Nb2MnB2 (space group No. 127)
functional: DFT (PBEsol)
formation energy: -0.7 eV/atom

Ti3Ni3Al2 (space group No. 6), -2% uniaxial strain along [001]
functional: PET-OMat-S (machine-learned potential)
energy relative to the unstrained cell: 2.938 meV/atom
uniaxial stress, positive in tension: -3.441 GPa

CdAgZn2 (space group No. 225)
functional: DFT (PBE)
remark: without LO-TO splitting
highest zone-center phonon frequency: 182 cm-1

NaGe2 (space group No. 164)
functional: DFT (PBEsol)
elastic Debye temperature: 240.0 K